Simulation summary

| compound | space group | system | functional | remark | result |
|---|---|---|---|---|---|
| hcp scandium | - | - | r²SCAN | - | density of states within about 0.4 eV of the Fermi level 1.688 states/eV per atom |
| cubic Ti3Sb | Pm-3n, #223 | neutral Sb vacancy (V_Sb), supercell of 32 atoms | GGA-PBEsol | doubtful: the average over energy may be far from the value at the Fermi level itself, and can even change the other way | density of states within about 0.4 eV of the Fermi level 1.540 states/eV per atom |
| γ-titanium aluminide | P4/mmm, #123 | B atom occupying an Al lattice site (B_Al), doped with 25% boron | r²SCAN | - | density of states within about 0.4 eV of the Fermi level 0.723 states/eV per atom |
| trigonal TaMoSe3Te | P3m1, #156 | Sb atom occupying a Te lattice site (Sb_Te), 1/4 substitution | rev-vdW-DF2 | - | density of states within about 0.4 eV of the Fermi level 0.401 states/eV per atom |
| monoclinic HfNbW4Zr2Si8 | Pm, #6 | - | r2SCAN+SOC | - | density of states within about 0.4 eV of the Fermi level 0.461 states/eV per atom |
| Hf8C5 | R-3m | Ta substituting for Hf (3-fold site), 12.5% Ta | GGA-PBE | doubtful: the average over energy may be far from the value at the Fermi level itself, and can even change the other way | density of states within about 0.4 eV of the Fermi level 0.342 states/eV per atom |
| orthorhombic ruthenium diboride | - | neutral H interstitial (H_i), supercell of 24 atoms | revTPSS | - | density of states within about 0.4 eV of the Fermi level 0.283 states/eV per atom |
| trigonal GeSi2C2Sn | P3m1, #156 | neutral C vacancy (V_C) (next to 1 Si), supercell of 24 atoms | GGA-PBEsol | - | density of states within about 0.4 eV of the Fermi level 0.243 states/eV per atom |
| monoclinic Li2ZnSi3 | Cm, #8 | - | WC | - | density of states within about 0.4 eV of the Fermi level 0.167 states/eV per atom |
| cubic Fe7Co | Im-3m, #229 | - | GGA-PBEsol | - | density of states within about 0.4 eV of the Fermi level 0.834 states/eV per atom; spin polarisation near the Fermi level 18.96 %; largest spin moment on one atom 2.345 μB |
| monoclinic Co4Pd3 | C2/m, #12 | - | GGA-PBEsol | doubtful: the average over energy may be far from the value at the Fermi level itself, and can even change the other way | density of states within about 0.4 eV of the Fermi level 1.010 states/eV per atom; spin polarisation near the Fermi level -61.28 % |
| alpha-tin monoxide | - | with +0.5% equibiaxial strain applied parallel to (001) | vdW-DF-cx | - | density of states within about 0.4 eV of the Fermi level 0.039 states/eV per atom |
| trigonal Ti2NbCN2 | P3m1, #156 | neutral C vacancy (V_C), supercell of 24 atoms | GGA-PBEsol | - | density of states within about 0.4 eV of the Fermi level 0.425 states/eV per atom |
| B27 titanium monosilicide | - | Sc atom occupying a Ti lattice site (Sc_Ti), doped with 25% scandium | optB88-vdW | - | density of states within about 0.4 eV of the Fermi level 0.515 states/eV per atom |
| MoRh | R-3m | under -1% of biaxial strain in the (0001) plane ({111} on the underlying cubic axes) | GGA-PBEsol | - | density of states within about 0.4 eV of the Fermi level 0.952 states/eV per atom |
| cubic LuAu2In | Fm-3m, #225 | Ga atom occupying an In lattice site (Ga_In), 1/8 substitution | WC | - | density of states within about 0.4 eV of the Fermi level 0.372 states/eV per atom |